{"compound": "BN", "system": "recoiling B atom, hexagonal BN structure, bonded to 3 N, 192-atom cell at 0 K, at r2SCAN+rVV10's lattice, kicked along [0.82 0.18 -1 0.92], 69° from pointing at a bonded neighbour, on a line that passes 0.7 Å from the B atom 4.3 Å ahead, one trajectory after a recoil of 35.7 eV", "method": "PBEsol on r2SCAN geometries", "remark": "not checked against measurements; run without spin, though a magnetic state lies lower", "stored energy E_stored of the displacement damage after structural relaxation [eV]": 15.00}